{"formula": "pseudomorphic Al0.25Ga0.75N on GaN(0001)", "case": "Al atom (bonded to 3 N at 1.87 to 1.91 Å; 1.9 Å from the defect's centre; 1.0 Å into the Al0.25Ga0.75N from the interface at the N face (000-1) of GaN) at an N vacancy (charge 0; spin moment 1 μB; 1.6 Å into the Al0.25Ga0.75N from the interface at the N face (000-1) of GaN) in a stack", "xc": "hybrid DFT (HSE06)", "remark": "one small model of the interface; the alloy is an ordered stand-in", "ground-state Al partial charge from intrinsic atomic orbitals [e]": 0.93}